DFT results

1. 1T-Li2NiO2: r2SCAN+U magnitude of CQ(Ni) 1.03 MHz, highest pure quadrupole resonance frequency of nickel 0.517 MHz, electric field gradient Vzz at O -0.27 ×10²¹ V/m², EFG asymmetry parameter η at the O site 0.00, magnitude of CQ(O) 0.167 MHz, highest pure quadrupole resonance frequency of oxygen 0.050 MHz
2. Mg2SeS (P3m1, #156): DFT-r2SCAN elastic tensor component C11 82.0 GPa, elastic tensor component C12 44.6 GPa, elastic tensor component C13 38.0 GPa, elastic tensor component C33 82.0 GPa, elastic tensor component C44 17.6 GPa, elastic tensor component C14 -0.8 GPa
3. Au4InSb (P2/c, #13): DFT-r2SCAN unscreened free-electron (Drude) plasma energy 5.04 eV, smallest principal value of unscreened ħω_p 4.83 eV, lowest-energy plasmon 9.95 eV, −ε′/ε″ (633 nm) 0.95, solar absorptivity of the opaque material 27 %, T_vis of a 10 nm film 24 %
4. ScMgZrZn (P4mm, #99): DFT-r2SCAN ωp 2.79 eV, root-mean-square Fermi velocity 3.57 ×10⁵ m/s, product of resistivity and mean free path 23.6 ×10⁻¹⁶ Ω m², ħω_p,min 2.58 eV, largest principal plasma frequency 3.17 eV, ρ0λ along the best axis 17.9 ×10⁻¹⁶ Ω m²
5. Ag2AuF8 (C2/m, #12): DFT-r2SCAN electric field gradient Vzz at Ag 8.12 ×10²¹ V/m², EFG asymmetry parameter η at the Ag site 0.47
6. Ta4FeAs (P4/mcc, #124): DFT-r2SCAN closest Ta–Fe contact distance 2.55 Å, nearest-neighbour As–As distance 2.58 Å
7. SrPb3I2Br6 (C2/m, #12): r2SCAN+rVV10 average net Bader charge per Sr atom 1.59 e, average net Bader charge per Pb atom 1.15 e, average net Bader charge per I atom -0.50 e, average net Bader charge per Br atom -0.67 e
8. gamma-Ce3Al: DFT-r2SCAN imaginary part of the interband dielectric function at 0.5 eV 95, imaginary part of the interband dielectric function at 0.75 eV 71, imaginary part of the interband dielectric function at 1 eV 52, imaginary part of the interband dielectric function at 1.25 eV 40, imaginary part of the interband dielectric function at 1.5 eV 37, imaginary part of the interband dielectric function at 2 eV 27
9. CsRb2LaF6 (C2/m): DFT-r2SCAN average volume per atom 24.2 Å³/atom
10. Sr4PdGa3 (Pmm2, #25): DFT-r2SCAN g(EF) 0.61 per eV per atom
11. titanium sesquisulfide (C2/m, #12): DFT-r2SCAN shear modulus 61.6 GPa, tensile modulus 149 GPa, Poisson's ratio σ 0.21, theoretical density 3.65 g/cm3, bulk modulus −V(∂P/∂V) 85.2 GPa, universal elastic anisotropy index 0.25 [observed: Ti2S3 (phase not stated): density 3.71 g/cm³]
12. Ca2Au8Sn (C2/m, #12): DFT-r2SCAN ωp 5.39 eV, root-mean-square Fermi velocity 8.59 ×10⁵ m/s, product of resistivity and mean free path 15.4 ×10⁻¹⁶ Ω m², ħω_p,min 4.38 eV, largest principal plasma frequency 6.19 eV, ρ0λ along the best axis 12.1 ×10⁻¹⁶ Ω m²
13. HfV3O9 (Cc, #9): r2SCAN+U hole effective mass at 9° from [10−1] 7.3 m_e, hole effective mass along [010] 8.9 m_e, hole effective mass at 14° from [101] 10 m_e
14. LaAu2Zn (Cmcm, #63): DFT-r2SCAN maximum ρλ over the transport axes 15.9 ×10⁻¹⁶ Ω m²
15. TiNi4Al3 (P4/mmm, #123): DFT-r2SCAN N_3d(EF) of Ti in states/(eV·Ti atom) 0.93, N_3d(EF) of Ni in states/(eV·Ni atom) 0.51, N_3p(EF) of Al in states/(eV·Al atom) 0.26
16. VNi7 (P-6m2, #187): DFT-r2SCAN nearest-neighbour Ni–Ni distance 2.46 Å, closest V–Ni contact distance 2.47 Å
17. MgSnTeO6 (P321, #150): DFT-r2SCAN tellurium 5p occupation number per atom 1.2, occupied Te 5p band center relative to the valence band maximum -5.06 eV, oxygen 2p occupation number per atom 5.1, occupied O 2p band center relative to the valence band maximum -2.27 eV
18. CsKCuBr4 (P2_1/m, #11): r2SCAN+U+rVV10 average volume per atom 33.1 Å³/atom
19. C17H11BrN2 (P-1, #2): r2SCAN + SOC hole-band spin splitting 0.00 meV, linear-in-k valence-band spin-splitting parameter 0.00 eV Å, magnitude of the conduction-band spin splitting 0.00 meV, coefficient α of the linear-in-k spin splitting in the conduction band 0.00 eV Å
20. HgPuCl6 (C2/m, #12): r2SCAN+rVV10 hole effective mass along [10−1] 0.77 m_e, hole effective mass along [101] 4.3 m_e, hole effective mass along [010] 20 m_e
21. Nb5V5Ge6 (Amm2, #38): DFT-r2SCAN N_4d(EF) of Nb in states/(eV·Nb atom) 0.71, N_3d(EF) of V in states/(eV·V atom) 0.85, N_4s(EF) of Ge in states/(eV·Ge atom) 0.010, N_4p(EF) of Ge in states/(eV·Ge atom) 0.067
22. Ca3LaSn12 (P4/mmm, #123): DFT-r2SCAN imaginary part of the interband dielectric function at 0.5 eV 139, imaginary part of the interband dielectric function at 0.75 eV 115, imaginary part of the interband dielectric function at 1 eV 78, imaginary part of the interband dielectric function at 1.25 eV 50, imaginary part of the interband dielectric function at 1.5 eV 38, imaginary part of the interband dielectric function at 2 eV 19
23. cobalt metavanadate (C2/c, #15): r2SCAN+U shifted to the HSE06 gap direct-transition absorption onset at α = 1 × 10⁴ cm⁻¹ 3.27 eV, calculated E_onset − Eg 0.09 eV, direct-transition absorption onset at α = 10 × 10⁴ cm⁻¹ 3.54 eV, 589 nm absorption coefficient due to k-conserving transitions 0.00 per μm, photovoltaic efficiency limit of a 0.5 μm film from direct optical transitions 2.3 %
24. Y2Pt6Si (C2/m, #12): DFT-r2SCAN bulk modulus B0 177 GPa
25. V3Mn2Rh (P4/mmm, #123): DFT-r2SCAN elastic tensor component C11 215 GPa, elastic tensor component C12 60.0 GPa, elastic tensor component C13 75.7 GPa, elastic tensor component C33 180 GPa, elastic tensor component C44 98.2 GPa, elastic tensor component C66 83.3 GPa
26. Sr3Ru2Sn7 (Cmmm, #65): DFT-r2SCAN elastic tensor component C11 82.7 GPa, elastic tensor component C12 54.2 GPa, elastic tensor component C13 40.3 GPa, elastic tensor component C22 111 GPa, elastic tensor component C23 40.1 GPa, elastic tensor component C33 95.0 GPa
27. Ag5Se (P-62m, #189): DFT-r2SCAN intensity reflection coefficient at 450 nm 47 %, intensity reflection coefficient at 550 nm 49 %, intensity reflection coefficient at 633 nm 48 %, intensity reflection coefficient at 650 nm 48 %
28. Mo3Rh3Pd2 (Immm, #71): DFT-r2SCAN spectral width of the indefinite-permittivity range 0.00 eV, ⟨ε2^inter⟩ (800–2500 nm) 69
29. Ag3AsSe4 (Pmn21): r2SCAN+rVV10 pressure coefficient of the band gap dE_g/dP 21.5 meV/GPa, calculated band-gap deformation potential dE_g/d ln V -0.93 eV, calculated aV (lowest direct gap) -2.48 eV, bulk modulus −V(∂P/∂V) 43.1 GPa
30. Sc2MgP2 (P4/mbm): DFT-r2SCAN electric field gradient Vzz at Sc 2.41 ×10²¹ V/m², EFG asymmetry parameter η at the Sc site 0.93, magnitude of CQ(Sc) 12.8 MHz, highest pure quadrupole resonance frequency of scandium 2.49 MHz, electric field gradient Vzz at Mg -0.81 ×10²¹ V/m², EFG asymmetry parameter η at the Mg site 0.00
31. Ti4Rh5Al (P4/mmm): DFT-r2SCAN calculated band gap 0.00 eV
32. Zr3Pd2Al (P4/mmm, #123): DFT-r2SCAN 400–700 nm absorption cross section per volume of a sphere in water in the small-particle limit 18 μm²/μm³, 700–1350 nm absorption cross section per volume of a sphere in water in the small-particle limit 5.2 μm²/μm³